Calculated properties

Calculations on the reactant complex of the gas-phase abstraction Ru(CH3)Cp(CO)2 + NH2 → Ru(CH2)Cp(CO)2 + NH3 (spin doublet) with PW6B95-D3(BJ)//ωB97X-D3(BJ) (remark: not checked against measurements) yield an enthalpy change from the free reactants at 298 K of -9.8 kJ mol⁻¹.
Calculations on SiH2SiH* → SiH2* + SiH* on Co/Si-terminated CoSi2(110) with harmonic transition-state theory on RPBE//rev-vdW-DF2 (remark: the barrier may be far too high, as the path may not begin at the reactant's lowest pose; no saddle, as the path falls straight to the products) yield a decadic logarithm of the forward rate coefficient in s⁻¹ at 200 °C of 5.6, a decadic logarithm of the forward rate coefficient in s⁻¹ at 300 °C of 7.0, a decadic logarithm of the forward rate coefficient in s⁻¹ at 400 °C of 7.9 and a log10 of the reverse rate coefficient in s⁻¹ per surface site at 300 °C, for unit coverages of the reacting species of 6.6.
With r²SCAN+rVV10, we obtain for monoclinic (P21/c) ZrO2 with Sc on 3.12% of cation sites and H on 1.56% of anion sites (relaxed lattice parameters and positions (zero stress), one Zr31ScO63H SQS, no configurational averaging) (remark: not checked against measurements) an ε∞ (mean) of 4.88.
Calculations on a strontium-for-lanthanum substitution complexed with a strontium-for-lanthanum substitution in rhombohedral perovskite LaAlO3 (charge 0, atom: Sr with 12 O at 2.37 to 3.07 Å, part of the defect) with r2SCAN yield a net Bader charge on Sr in the ground state of 1.60 e.
With r2SCAN, we obtain for an O atom (bonded to 1 In, 1 Ga and 2 Zn; to 2 In, 1 Ga and 1 Zn without the defect; 2.62 Å from the defect) at an O vacancy holding two H (charge 0; as two H on metals; the missing O was bonded to 2 In and 2 Zn; nearest metals In at 2.0 Å, Zn at 2.0 Å, Zn at 2.2 Å, In at 2.7 Å and Ga at 3.3 Å) in amorphous InGaZnO4 (cooled at 3 K/ps) (remark: not checked against measurements; a learned potential made the glass; with the core hole its sign may differ) an initial-state ΔBE(O 1s) vs. the O mean in the defect-free film of -0.02 eV and a change in the atom's initial-state O 1s binding energy on introducing the defect of -0.18 eV.
Calculations on gaseous AlCl2(OtBu) (name: (tert-butoxo)dichloroaluminium) with binary-encounter-Bethe (BEB) theory on G0W0 levels//ωB97X-D3(BJ) (remark: not checked against measurements) yield a total electron-impact ionization cross section at 12 eV of 0.169 Å², a total electron-impact ionization cross section at 15 eV of 2.27 Å², a total electron-impact ionization cross section at 20 eV of 7.49 Å², a total electron-impact ionization cross section at 30 eV of 14.9 Å², a total electron-impact ionization cross section at 50 eV of 20.9 Å² and a total electron-impact ionization cross section at 70 eV of 22.1 Å².
With PBEsol, we obtain for the band of the Al-O stretch of O bonded to Al, C and two Mo (mixed with the rock of CH3 bonded to C; skeletal bend at Mo bonded to Al, 10 Mo and O; the lower in wavenumber of 2 such; one mode per cell) at the reacting site after the step AlMe2(OiPr) → AlMe(OiPr)* + Me* on adsorbate-free Mo(110) (1.1 nm² surface cell) (remark: not checked against measurements; the product may have lower forms) a per-cell infrared absorption intensity for light polarized normal to the surface of 0.7 km/mol.
Calculations on Ti(OiPr)4 adsorbed on hydroxylated bixbyite In2O3(111), with 3.4 bridging OH per nm² (not dissociated, surface concentration 0.56E14 cm-2) with RPBE-D3//r²SCAN+rVV10 (remark: not checked against measurements) yield an Ead (negative values indicate attraction to the surface) of -1.62 eV.
Calculations on H⁺ release from [Sn(C2H9N2)(OH)(H2O)3]²⁺ yielding [Sn(C2H8N2)(OH)]⁺ + 3 H2O in water (ligand, in any protonation state: ethylenediamine) with ωB97M-V/C-PCM//B3LYP-D4 with no outer waters and a literature proton hydration energy (remark: the same calculation in ωB97M-V/SMD missed its lab check) yield a −log Ka at 25 °C of -4.7.
Calculations on MgZnO2 (Pmc21) with H on 1.56% of the O sites (6.6×10²⁰ cm⁻³) (ordered alloy, periodic array of neutral dopants, site beside 2 Mg and 2 Zn, at the undoped r2SCAN lattice, site symmetry m, no spin-orbit coupling) with TASK on r²SCAN geometries (remark: the same calculation in HSE06 missed its lab check; another form is close in energy, and other methods may prefer it) yield a conduction-electron optical mass m_opt of 0.569 mₑ and an unscreened free-carrier plasma energy of 1.27 eV.
Calculations on ZB Zn0.67Mg0.33O containing tin dopants on 4.17% of cation sites and compensating cation vacancies at a site fraction of 4.17% (relaxed lattice parameters and positions (zero stress), one Zn28Mg16Sn2O48 SQS, no configurational averaging) with r2SCAN (remark: not checked against measurements) yield an E − Ewz of 62.1 meV per formula unit.
Calculations on interstitial H next to interstitial O in 4H-SiC in P63mc (net spin 1 μB at charge 0 and 0 μB at charge -1, in a metastable form at charge -1) with DD-r²SCAN (remark: one charge is never the lowest (negative U); such values missed their lab check) yield a vertical defect-to-conduction-band transition energy, initial charge -1 of 0.93 eV and a vertical luminescence energy for valence-band hole capture, initial defect charge -1 of 2.57 eV.
Calculations on CoSi in P213 (B20 structure, in shear on (001) along [100], other stresses relaxed) with r2SCAN yield a relative volume change at 18.6% shear strain of 1.7 %, a relative volume change at 19.2% shear strain of 1.7 %, a relative volume change at 20.1% shear strain of 1.9 % and a relative volume change at 21% shear strain of 1.9 %.
With RPBE//r²SCAN+rVV10, we obtain for the removal of one surface atom as Ag(g) on initially bare Ag(100), after adsorbing 18.1 O per nm² (1.33 nm² cell) (remark: not checked against measurements; a rebuilt layer, which a real surface needn't reach; an upper bound; the slab may be too thin) an energy of removal at the most favourable site found, using surface ligands where any are needed of 1.30 eV.
Calculations on an added nitrogen atom in amorphous W4N (in one cell, at the highest saddle of the easiest endless path, with nearby atoms W 1.91, W 1.96, W 2.03, W 2.17 Å away) with r2SCAN (remark: a learned potential made the glass) yield a net Bader charge of the nitrogen atom of -1.36 e, an approximate partial volume of N of 8.3 Å3 and a maximum host-atom displacement (N atom) of 1.31 Å.
With rev-vdW-DF2, we obtain for solid Nb(hmds)(CH2tBu)2(C3H9NSi) (CH2tBu has SMILES CC(C)(C)[CH2-], C3H9NSi has SMILES C[Si](C)(C)[N-2]) (hypothetical P-1 molecular crystal with 4 formula units in the primitive cell, packing taken from the Ta analog) an average Nb–N bond length of 1.895 Å, an average Nb–C bond length of 2.181 Å, a minimum intermolecular C–H distance of 2.77 Å, a shortest intermolecular H···H distance of 2.20 Å and a shortest intermolecular C···C distance of 3.68 Å.
Calculations on an O atom (bonded to 3 Ga; 3.69 Å from the defect) at an O vacancy holding one H (charge +1; as H on metal; the missing O was bonded to 3 Ga; nearest metals Ga at 1.9 Å, Ga at 2.2 Å, Ga at 2.2 Å, Ga at 3.2 Å and Ga at 3.4 Å) in am-Ga2O3 with r2SCAN (remark: such values missed their lab check; a learned potential made the glass) yield a ¹⁷O C_Q of 5.67 MHz and a quadrupolar asymmetry parameter ηQ of 0.25.
Calculations on diffusion of Pd in the plane of the coincidence interface of Cu(111) with Si-terminated 3C-SiC(111) (13:9 heterointerface supercell, azimuthal angle 13.9°, misfit strain of -1.4% and -1.4% accommodated in SiC) with r2SCAN (remark: this method missed its lab check; an idealized interface) yield a segregation energy referenced to the solute's lowest-energy site in bulk Cu (negative values favor segregation) of -0.26 eV.
Calculations on the gas-phase abstraction Ru(cymene)(tmm) + F → Ru(cyclo[C(CH(CH3)2)CHCHC(CH2)CHCH])(tmm) + HF (cymene: p-cymene, tmm: trimethylenemethane) with transition-state theory with Eckart tunneling on PW6B95-D3(BJ)//ωB97X-D3(BJ) (remark: not checked against measurements; in ωB97M-V at 300 °C it's limited by collisions, so only an upper bound; overstated, as the saddle lies below the reactants) yield a decadic logarithm of the reaction rate constant in cm³ per molecule per second at 100 °C in the high-pressure limit of -9.3, a decadic logarithm of the reaction rate constant in cm³ per molecule per second at 200 °C in the high-pressure limit of -9.2, a decadic logarithm of the reaction rate constant in cm³ per molecule per second at 300 °C in the high-pressure limit of -9.2 and a decadic logarithm of the reaction rate constant in cm³ per molecule per second at 400 °C in the high-pressure limit of -9.2.
Calculations on a nitrogen-for-oxygen substitution complexed with a fluorine-for-oxygen substitution in hexagonal La2O3 in P-3m1 (charge -1, spin 1/2, on the O site with 6 La at a mean 2.73 Å and the O site with 4 La at a mean 2.39 Å, about Cs symmetry, nucleus: La with 6 O at 2.37 to 2.97 Å and 1 N at 2.40 Å, 3.82 Å from the atom with the most spin) with HSE06 (remark: this charge is never the stable one; the defect's images may have set the spin's place) yield a N↑ − N↓ in the atom's Voronoi cell of 0.091 electrons, a s contribution to the site's PAW-sphere spin magnetisation of 0.001 electrons, a p-orbital spin population in the atom's PAW sphere of 0.003 electrons, a d-orbital spin population in the atom's PAW sphere of 0.036 electrons and a f-orbital spin population in the atom's PAW sphere of 0.011 electrons.
With r²SCAN+rVV10//rev-vdW-DF2, we obtain for SiHCl3(a) → SiCl3(a) + H(a) on Si-terminated t-MoSi2(112) predosed to a coverage of 8.1 Cl atoms/nm² (supercell area of 1.24 nm²) (remark: the same calculation in rev-vdW-DF2 missed its lab check on clean surfaces' barriers; the surface itself rearranges; the layer has a lower arrangement that the search missed; the layer rearranges into a higher form than its reference, and a lower one may exist; may include a further rebuilding of the surface) a transition-state energy relative to the adsorbed reactant of 2.48 eV.
Calculations on the ligand transfer O* + BF3 → O-BF2* + F*, which hands F to a top Zr atom (originally bonded to 6 O) on ZrO2(-111) (monoclinic phase, bare surface) (1.33 nm² supercell) with r²SCAN+rVV10 (remark: the ligand ends on another atom) yield a ΔZPE of reaction (separated reactants → product) of 0.03 eV.
Calculations on a C atom (in CH3Cl2Si; bonded to 3 H and Si) of reacted SiMeCl3 (split into CH3Cl2Si (on Si and Ti) and Cl (on Ti)) on bare C54-TiSi2(001) (coverage 0.64 per nm²) with PBEsol ΔSCF on r²SCAN+rVV10 geometries (remark: not checked against measurements; the thin slab distorts; the surface is metastable, as it has a lower form; other products may be lower; a charge-transfer final state, so the main line may lie higher) yield a core-level C 1s binding-energy shift (relative to C bonded to 3 H and Si in gaseous SiMeCl3, after adding the adsorbate-free surface's work function) of -2.31 eV.
With r²SCAN ΔSCF on HSE06 geometries, we obtain for a Si atom (bonded to 2 N at 1.73 to 1.75 Å and 2 Si at 2.34 to 2.36 Å; bonded to the added N; 1.2 Å into the Si from the interface) at a regular Si-Si bond with added NH (charge 0; 0.8 Å into the Si from the interface) in a stack of nitrided SiO2 on Si(001) (remark: atoms' shifts narrowly missed their lab check; one small model of the interface; the frozen core made Si's shifts 12% too large in test molecules) a Si 2p CLS vs. the average BE inside defect-free Si of 1.13 eV.